monoclinic (P21/c) ZrO2 with Si on 6.25% of the cation sites, clamped to the polar phase's (001) plane at +2% biaxial strain, in its own lowest orientation, one quasi-random Zr30Si2O64 cell by DFT (PBEsol) (remark: not checked against measurements) => ⟨ε^S⟩, static relative permittivity 19.8, strain-clamped static permittivity along the film normal, with both the long axis and the twofold axis in the plane of the film 21.9, one third of the trace of the optical dielectric tensor 5.18, smallest principal component of the clamped static dielectric tensor 17.2, middle eigenvalue of the static dielectric tensor at fixed strain 20.2, maximum principal static dielectric constant, strain-clamped 22.0
polar o-phase of HfO₂ (Pca2_1) with Si substituting 6.25% of the cations and 1.56% of the O sites left vacant without charge compensation, fully relaxed, single Hf₃₀Si₂O₆₃ SQS by HSE06 hybrid DFT (remark: not checked against measurements) => ⟨ε^S⟩, static relative permittivity 22.5, one third of the trace of the optical dielectric tensor 4.48, ε_aa(0) at fixed strain, a being the long axis 18.4, static relative permittivity ε_r along the b axis at constant strain 24.5, ε_c at fixed strain (static, polar axis) 24.5
polar orthorhombic (space group No. 29) ZrO₂ co-substituted with La (6.25% of cation sites) and Ge (3.12% of cation sites) plus compensating O-site vacancies (1.56% of O sites), fully relaxed, single Zr₂₉La₂GeO₆₃ SQS by DFT-LDA => ⟨ε^S⟩, static relative permittivity 29.8, ε_aa(0) at fixed strain, a being the long axis 24.5, static relative permittivity ε_r along the b axis at constant strain 29.0, ε_c at fixed strain (static, polar axis) 35.8
tetragonal (P42/nmc) HfO2 with La on 12.5% of the cation sites and compensating vacancies on 3.12% of the O sites, stress-free, one quasi-random Hf28La4O62 cell by r²SCAN+rVV10 (remark: this method missed its lab check; the tetragonal cell is distorted, and is tetragonal only on average; linear only in small fields; nearer to cubic than to tetragonal) => ⟨ε^S⟩, static relative permittivity 33.7, smallest principal component of the clamped static dielectric tensor 27.8, middle eigenvalue of the static dielectric tensor at fixed strain 28.1, maximum principal static dielectric constant, strain-clamped 45.1
tetragonal (P42/nmc) ZrO2 with Sr on 6.25% of the cation sites and compensating vacancies on 3.12% of the O sites, clamped to the polar phase's (111) plane at 0% biaxial strain, in its own lowest orientation, one quasi-random Zr30Sr2O62 cell by DFT (PBEsol) (remark: the same calculation in r2SCAN+rVV10 missed its lab check) => ⟨ε^S⟩, static relative permittivity 43.1, clamped static out-of-plane κ for a fourfold axis about 55° to the film normal 36.1, smallest principal component of the clamped static dielectric tensor 27.3, middle eigenvalue of the static dielectric tensor at fixed strain 47.0, maximum principal static dielectric constant, strain-clamped 54.9
monoclinic (P21/c) HfO₂ with Zr on 25% of the cation sites, the dopants successively filling adjacent cation planes perpendicular to the polar phase's b axis, relaxed lattice, Hf₂₄Zr₈O₆₄ simulation cell by r²SCAN+rVV10 => ⟨ε^S⟩, static relative permittivity 17.9, smallest principal component of the clamped static dielectric tensor 14.7, middle eigenvalue of the static dielectric tensor at fixed strain 18.6, maximum principal static dielectric constant, strain-clamped 20.4
cerium-doped tetragonal ZrO₂ (P42/nmc) at 12.5% cation substitution, dopants stacked in consecutive adjacent cation planes normal to the polar structure's b axis, relaxed lattice, Zr₂₈Ce₄O₆₄ simulation cell by r²SCAN+rVV10 (remark: this method missed its lab check) => ⟨ε^S⟩, static relative permittivity 47.0, smallest principal component of the clamped static dielectric tensor 20.7, middle eigenvalue of the static dielectric tensor at fixed strain 57.0, maximum principal static dielectric constant, strain-clamped 63.2
P21/c-Hf₀.₅Zr₀.₅O₂, fully relaxed, single Hf₁₆Zr₁₆O₆₄ SQS by DFT (PBEsol) => ⟨ε^S⟩, static relative permittivity 19.4, smallest principal component of the clamped static dielectric tensor 15.9, middle eigenvalue of the static dielectric tensor at fixed strain 20.1, maximum principal static dielectric constant, strain-clamped 22.2
perovskite SrTiO3 with 1 Al for Ti and 1 F for O in 8 formula units, lowest arrangement found, stress-free, space group P1, pseudocubic axes a ≤ b ≤ c, single domain at 0 K and fixed strain by DFT-LDA (remark: the same calculation in r2SCAN+rVV10 missed its lab check; the cell is polar, so this may be a frozen ferroelectric's response; omits the quantum motion that keeps real SrTiO3 non-polar) => avg. static dielectric constant κ 152, static κ along the a axis 149, static ε_r along b 144, static k value in the c direction 164
tetragonal (P42/nmc) Hf₀.₂₅Zr₀.₇₅O₂:Y with Y at a cation-site fraction of 12.5% and compensating V_O at an O-site fraction of 3.12%, fully relaxed, single Zr₂₁Hf₇Y₄O₆₂ SQS by HSE06 hybrid DFT (remark: the same calculation in r2SCAN+rVV10 missed its lab check; the tetragonal cell is distorted, and is tetragonal only on average) => ⟨ε^S⟩, static relative permittivity 34.4, smallest principal component of the clamped static dielectric tensor 27.7, middle eigenvalue of the static dielectric tensor at fixed strain 33.6, maximum principal static dielectric constant, strain-clamped 41.8
tetragonal (P42/nmc) ZrO₂:In with In at a cation-site fraction of 6.25% and compensating V_O at an O-site fraction of 1.56%, lattice-matched to the polar phase's (111) plane under 0% biaxial strain, own minimum-energy orientation, cation disorder from a single Zr₃₀In₂O₆₃ SQS by r2SCAN meta-GGA (remark: the same calculation in r2SCAN+rVV10 missed its lab check) => ⟨ε^S⟩, static relative permittivity 54.7, clamped static out-of-plane κ for a fourfold axis about 55° to the film normal 55.5, smallest principal component of the clamped static dielectric tensor 19.0, middle eigenvalue of the static dielectric tensor at fixed strain 69.7, maximum principal static dielectric constant, strain-clamped 75.6
anatase TiO2 with 4 interstitial H and 1 Ti vacancy in 16 formula units, lowest-energy configuration found, relaxed to zero stress, space group P4̄, parent anatase axes with a ≤ b, single domain at 0 K and constant strain by DFT-LDA (remark: the same calculation in r2SCAN+rVV10 missed its lab check) => avg. static dielectric constant κ 42.7, static κ along the a axis 51.8, static ε_r along b 51.8, static k value in the c direction 24.4
anatase TiO2 with 4 Sc for Ti and 4 Sb for Ti in 8 formula units, lowest arrangement found, stress-free, space group I-4m2, the ideal anatase cell's axes a ≤ b, single domain at 0 K and fixed strain by r²SCAN+rVV10 with PBEsol's Born charges and ε∞ (remark: this method missed its lab check) => avg. static dielectric constant κ 9.89, static κ along the a axis 10.5, static ε_r along b 10.5, static k value in the c direction 8.60
P42/nmc Hf₀.₇₅Zr₀.₂₅O₂ containing 4.69% uncompensated V_O per O site, fully relaxed, single Hf₂₄Zr₈O₆₁ SQS by r²SCAN+rVV10 (remark: this method missed its lab check; functionals disagree widely) => ⟨ε^S⟩, static relative permittivity 72.8, smallest principal component of the clamped static dielectric tensor 17.8, middle eigenvalue of the static dielectric tensor at fixed strain 93.7, maximum principal static dielectric constant, strain-clamped 107.1
rs-MgO, pseudomorphic (001) layer, in-plane strain ε_xx = ε_yy = +2%, I4/mmm, pseudocubic axes b ≥ a, one domain, constant-strain conditions at 0 K by r²SCAN+rVV10 with PBEsol's Born charges and ε∞ (remark: not checked against measurements; r2SCAN+rVV10 misses the rise in permittivity seen in real (Be,Mg)O films) => avg. static dielectric constant κ 10.7, out-of-plane static dielectric constant 8.08, static κ along the a axis 12.0, static ε_r along b 12.0, static k value in the c direction 8.08
monoclinic (P21/c) HfO2 with La on 6.25% of the cation sites and Nb on 6.25% of the cation sites, clamped to the polar phase's (001) plane at +2% biaxial strain, in its own lowest orientation, one quasi-random Hf28La2Nb2O64 cell by r2SCAN meta-GGA (remark: not checked against measurements) => ⟨ε^S⟩, static relative permittivity 20.5, strain-clamped static permittivity along the film normal, with both the long axis and the twofold axis in the plane of the film 23.8, one third of the trace of the optical dielectric tensor 4.64, smallest principal component of the clamped static dielectric tensor 16.3, middle eigenvalue of the static dielectric tensor at fixed strain 20.5, maximum principal static dielectric constant, strain-clamped 24.8
rutile cell of 8 TiO₂ formula units in which 1 La and 1 Sb occupy Ti sites, energetically most favorable arrangement found, no external stress, C2 space group, axes of the rutile parent cell with a ≤ b, single-domain fixed-cell response at 0 K by DFT-LDA (remark: the same calculation in r2SCAN+rVV10 missed its lab check; the rutile cell is partly reconstructed; functionals give different forms of the rutile cell; the cell is polar, so this may be a frozen ferroelectric's response; undoped rutile TiO2 comes out much too soft) => avg. static dielectric constant κ 44.4, static κ along the a axis 31.0, static ε_r along b 31.0, static k value in the c direction 71.1
tetragonal (P42/nmc) ZrO₂:Y with Y at a cation-site fraction of 12.5% and compensating V_O at an O-site fraction of 3.12%, fully relaxed, single Zr₂₈Y₄O₆₂ SQS by DFT (PBEsol) (remark: the same calculation in r2SCAN+rVV10 missed its lab check) => ⟨ε^S⟩, static relative permittivity 38.8, smallest principal component of the clamped static dielectric tensor 29.5, middle eigenvalue of the static dielectric tensor at fixed strain 38.7, maximum principal static dielectric constant, strain-clamped 48.2
tetragonal (P42/nmc) ZrO₂:Lu with Lu at a cation-site fraction of 6.25% and compensating V_O at an O-site fraction of 1.56%, lattice-matched to the polar phase's (001) plane under 0% biaxial strain, own minimum-energy orientation, cation disorder from a single Zr₃₀Lu₂O₆₃ SQS by r²SCAN+rVV10 (remark: this method missed its lab check) => ⟨ε^S⟩, static relative permittivity 45.1, strain-clamped static relative permittivity normal to the film, fourfold axis perpendicular to the film normal 58.5, smallest principal component of the clamped static dielectric tensor 19.7, middle eigenvalue of the static dielectric tensor at fixed strain 53.8, maximum principal static dielectric constant, strain-clamped 62.0
tetragonal (P42/nmc) HfO₂:Ca with Ca at a cation-site fraction of 6.25% and compensating V_O at an O-site fraction of 3.12%, lattice-matched to the polar phase's (111) plane under +2% biaxial strain, own minimum-energy orientation, cation disorder from a single Hf₃₀Ca₂O₆₂ SQS by DFT-LDA (remark: the same calculation in r2SCAN+rVV10 missed its lab check; the tetragonal cell is distorted, and is tetragonal only on average; functionals disagree widely) => ⟨ε^S⟩, static relative permittivity 36.0, clamped static out-of-plane κ for a fourfold axis about 55° to the film normal 23.3, smallest principal component of the clamped static dielectric tensor 21.8, middle eigenvalue of the static dielectric tensor at fixed strain 24.9, maximum principal static dielectric constant, strain-clamped 61.3
tetragonal (P42/nmc) ZrO2 with Li on 6.25% of the cation sites and compensating vacancies on 4.69% of the O sites, stress-free, one quasi-random Zr30Li2O61 cell by r2SCAN meta-GGA (remark: the same calculation in r2SCAN+rVV10 missed its lab check; the tetragonal cell is distorted, and is tetragonal only on average; linear only in small fields) => ⟨ε^S⟩, static relative permittivity 33.5, smallest principal component of the clamped static dielectric tensor 25.2, middle eigenvalue of the static dielectric tensor at fixed strain 30.9, maximum principal static dielectric constant, strain-clamped 44.3
t-HfO₂ (space group P42/nmc) with 6.25% Ce placed in adjacent cation planes in turn, the planes perpendicular to c of the polar phase, relaxed lattice, Hf₃₀Ce₂O₆₄ simulation cell by DFT-LDA (remark: the same calculation in r2SCAN+rVV10 missed its lab check; functionals disagree widely) => ⟨ε^S⟩, static relative permittivity 52.5, smallest principal component of the clamped static dielectric tensor 19.7, middle eigenvalue of the static dielectric tensor at fixed strain 65.0, maximum principal static dielectric constant, strain-clamped 72.9
monoclinic (P21/c) ZrO₂ with Al on 12.5% and Si on 6.25% of cation sites and compensating vacancies on 3.12% of O sites, fully relaxed, single Zr₂₆Al₄Si₂O₆₂ SQS by DFT-LDA (remark: linear only in small fields) => ⟨ε^S⟩, static relative permittivity 19.7, smallest principal component of the clamped static dielectric tensor 17.1, middle eigenvalue of the static dielectric tensor at fixed strain 20.1, maximum principal static dielectric constant, strain-clamped 21.7
perovskite SrTiO3 with 1 La for Sr and 1 Al for Ti in 4 formula units, lowest arrangement found, (001) film at -3% biaxial strain, space group P2, pseudocubic axes a ≤ b, single domain at 0 K and fixed strain by DFT (PBEsol) (remark: the same calculation in r2SCAN+rVV10 missed its lab check; for one orientation of the dopants; omits the quantum motion that keeps real SrTiO3 non-polar) => avg. static dielectric constant κ 85.6, out-of-plane static dielectric constant 139, static κ along the a axis 48.7, static ε_r along b 69.5, static k value in the c direction 139